First-principles data

compound; case; theory; remark; result
free-standing Hf0.5Zr0.5O2 slab (parent phase: monoclinic P21/c, orientation: (101), cation layers: 3); alternating Hf and Zr planes, bare surfaces; one-shot HSE06 on r²SCAN+rVV10 orbitals and geometries; "not checked against measurements; the film left that phase as it relaxed, and what it became depends on the search"; "surface excess energy per unit area relative to the parent crystal, averaged over both sides 1.123 J/m²; energy above the bulk monoclinic (P21/c) polymorph 961.9 meV per cation"
a free-standing (001) film of 6 cation layers cut from polar orthorhombic (Pca21) ZrO2; polar axis c, with 1 × (O replaced by 2 F) on each face per 27 Å² cell, faces named by its polarization as cut; one-shot HSE06 on r²SCAN+rVV10 orbitals and geometries; "not checked against measurements; the film left that phase as it relaxed, and what it became depends on the search"; "slab excess energy over the bulk crystal and isolated HF and H2O at 0 K, divided by the combined area of both faces -0.299 J/m²; energy above the monoclinic bulk (space group P21/c), with HF and H2O referenced to the free molecules at 0 K -20.7 meV per cation"